formula	symmetry	case	functional	E_vac − E_VBM [eV]
CdZn2O3	Cc	(010) surface, 15.1 Å film	PBEsol	5.67